r²SCAN+rVV10//rev-vdW-DF2 gives the bond-breaking step H2O* → OH* + H* on iodine-precovered molybdenum (321), 6.3 I nm⁻² (A = 1.11 nm²) (remark: not checked against measurements) a reaction energy (each species adsorbed separately) of -1.32 eV.

optB88-vdW//rev-vdW-DF2 gives SiH4(ads) → SiH3(ads) + H(ads) on Si-terminated tetragonal MoSi2(112), (CH3)3CN-precovered at 2.4 nm⁻² (A = 1.65 nm²) (remark: not checked against measurements) a reaction energy (each species adsorbed separately) of -0.76 eV.

rev-vdW-DF2 predicts that the CF2C(O)CHC(CF)O* → CC(O)CHC(CF2)O* + F* step on a θ-CuAl2(101) slab with mixed Al/Cu termination (remark: not checked against measurements) has a reaction energy (each species adsorbed separately) of -2.23 eV.

r²SCAN on r²SCAN+rVV10 geometries gives the reaction Si-O + CH3OH → Si-OCH3 + H-O of one molecule with one Si-O bond in carbon-doped oxide (SiCOH) with one CH3 for every three Si (amorphous Si30C10O55H30 model) (one bond chosen as representative, 1.62 Å long, coordination 4 O at the attacked Si and 2 Si at the leaving O, angle at that O 136°) (remark: the same calculation in r2SCAN+rVV10 missed its lab check on reaction energies; the glass is a bond-switching model) a reaction energy (from the free gas and the empty glass, negative if favourable) of 1.07 eV.

HSE06-D3(BJ)//r²SCAN+rVV10 with a ωB97M-V cluster correction predicts that the etch step (*Ge)2(*GeH)Ge• + PF5(g) → (*Ge)2(*GeH)GeF + PF4(g) (the dangling bond taking F from PF5) on Ge(100)(2×1) with two H atoms per dimer (one on each Ge) (in-plane cell area of 1.28 nm²) (remark: not checked against measurements; other bonds change too) has a reaction energy (from the separated reactants to the separated products) of 0.80 eV, a reaction energy (from the separated reactants to the adsorbed products, before desorption) of -0.03 eV and a desorption energy of the gaseous product of 0.83 eV.

rev-vdW-DF2 predicts that the reaction PF* → F* + P* on Al-terminated NiAl(100) (remark: not checked against measurements) has a reaction energy (each species adsorbed separately) of -1.87 eV.

RPBE//rev-vdW-DF2 gives CH2CC* → CH2* + C2* on Si/Ti-terminated Ti5Si3(0001) (remark: not checked against measurements; the program warned about an electronic state; an adsorbed atom has sunk below the surface) a reaction energy (each species adsorbed separately) of -1.16 eV.

r²SCAN+rVV10//rev-vdW-DF2 gives the elementary step SiH2Cl2* → SiH2Cl* + Cl* on CoSi2(111) (Si termination) with N,N'-diisopropylacetamidinate pre-adsorbed at 1.3 per nm² (1.49 nm² cell, iPr-amd: N,N'-diisopropylacetamidinate) (remark: not checked against measurements) a reaction energy (each species adsorbed separately) of -1.17 eV.

r²SCAN+rVV10//rev-vdW-DF2 predicts that the reaction CH3OH* → CH3* + OH* on Ir(111) precovered with 1.9 hfac per nm² (1.61 nm² cell, hfac: hexafluoroacetylacetonate) (remark: not checked against measurements; the layer rearranges into a higher form than its reference, and a lower one may exist) has a reaction energy (each species adsorbed separately) of 0.20 eV.

r²SCAN+rVV10 gives the reaction P-O + CH3OH → P-OCH3 + H-O of one molecule with one P-O bond in phosphosilicate glass with one P to eight Si (modelled as Si32P4O74) (at one 1.58 Å bond picked as typical, with the attacked P bonded to 4 O, and the leaving O to 2 P at an angle of 132° to the bond) (remark: this method missed its lab check on reaction energies; the glass is a bond-switching model) a reaction energy (from the free gas and the empty glass, negative if favourable) of -0.14 eV.

r²SCAN+rVV10 predicts that the reaction Ge-Se + HCl → Ge-Cl + H-Se of one molecule with one Ge-Se bond in amorphous GeSe (at one 2.4 Å bond picked as typical, with the attacked Ge bonded to 4 Se, and the leaving Se to 2 Ge at an angle of 98° to the bond) (remark: this method missed its lab check on reaction energies; a learned potential made the glass) has a reaction energy (from the free gas and the empty glass, negative if favourable) of 0.81 eV.

rev-vdW-DF2 gives the reaction Zr(C2H5)Cp2Cl* → Zr(C2H4)Cp2Cl* + H* on Al-terminated D023-ZrAl3(110) (remark: this method puts whole depositions too far uphill) a reaction energy (each species adsorbed separately) of -0.12 eV.

rev-vdW-DF2 gives the reaction Rh(acac)(cod)* → Rh(acac)* + cod* on Rh(211) (acac: acetylacetonate, cod: 1,5-cyclooctadiene) (remark: this method puts whole depositions too far uphill) a reaction energy (each species adsorbed separately) of -0.59 eV.

optB88-vdW//rev-vdW-DF2 gives the reaction Ta(NH2)Cp(CO)3* → Ta(NH2)Cp(CO)2* + CO* on N-terminated ε-TaN(10-11) (remark: this method puts whole depositions too far uphill) a reaction energy (each species adsorbed separately) of -1.41 eV.

rev-vdW-DF2 predicts that CF2O(ads) → CF2(ads) + O(ads) on the Pt(111) surface (remark: not checked against measurements) has a reaction energy (each species adsorbed separately) of 0.41 eV.

r²SCAN+rVV10 gives the reaction Br* + H* → HBr (ligand's removal by adsorbed hydrogen; following HBr → Br* + H*) on Cu(111) clean surface (surface supercell of 0.88 nm²) (remark: not checked against measurements) a reaction energy (to the separated products) of 1.99 eV.

RPBE//rev-vdW-DF2 predicts that SiH3Cl* → SiH3* + Cl* on NiSi2(111), Si-terminated, 5.2 CH2CHCH2 nm⁻² precoverage (A = 1.15 nm²) (remark: not checked against measurements; the surface itself rearranges; the layer has a lower arrangement that the search missed; the search may have missed a lower arrangement of the layer) has a reaction energy (each species adsorbed separately) of 0.64 eV.

optB88-vdW//rev-vdW-DF2 predicts that the reaction Al(C2H5)I2* → AlI2* + C2H5* on Al/Cu-terminated η2-CuAl(001) (axes b < c < a) (remark: this method puts whole depositions too far uphill) has a reaction energy (each species adsorbed separately) of 0.10 eV.

r²SCAN+rVV10//rev-vdW-DF2 gives the reaction CH3OH* → CH3* + OH* on Ru(0001) precovered with 2.9 CH2CHCH2 per nm² (1.02 nm² cell) (remark: not checked against measurements) a reaction energy (each species adsorbed separately) of -1.21 eV.

RPBE//rev-vdW-DF2 gives the decomposition of surface-bound SiBr2N(CH3)2 to surface-bound N(CH3)2 and SiBr2 on silicon-terminated Mo5Si3(110) (remark: not checked against measurements) a reaction energy (each species adsorbed separately) of -0.68 eV.

r²SCAN+rVV10 predicts that the etch step (*N)HfF3 + HCl(g) → *NH + HfClF3(g) (HCl breaking the last Hf-N back bond; once the site has reacted with 2 HF; Hf in place of the reacting Si atom; the site also has a dative bond to *NH2) on β-phase Si3N4(0001) with mixed surface termination, 6.0 NH2 plus 6.0 NH per nm² (cell area 1.50 nm²) (remark: not checked against measurements) has a reaction energy (from the separated reactants to the separated products) of 0.67 eV, a reaction energy (from the separated reactants to the adsorbed products, before desorption) of -1.60 eV and a desorption energy of the gaseous product of 2.27 eV.

RPBE//r²SCAN+rVV10 predicts that the ligand transfer F* + Hhfac → hfac* + HF, which hands hfac to the added Al atom (originally bonded to 5 F) on α-AlF3(01-12) with one added AlF3 unit (1.92 nm² cell) (remark: not checked against measurements; the product has a lower form) has a reaction energy (from the separated reactants to the separated products) of 1.65 eV and a desorption energy of the gaseous product of -0.12 eV.

optB88-vdW//rev-vdW-DF2 gives the reaction Si2H6* → SiH3SiH2* + H* on Si-terminated IrSi(011) (axes b < a < c) precovered with 4.4 PF3 per nm² (A = 1.57 nm²) (remark: not checked against measurements; the surface itself rearranges; a bond is so stretched that an adsorbate may be little more than its pieces) a reaction energy (each species adsorbed separately) of -0.29 eV.

optB88-vdW//rev-vdW-DF2 predicts that Mo(NH3)P(PF3)* dissociation to Mo(NH3)P* + PF3* on β-Mo2N(001) (Mo/N termination) (remark: this method puts whole depositions too far uphill) has a reaction energy (each species adsorbed separately) of 0.21 eV.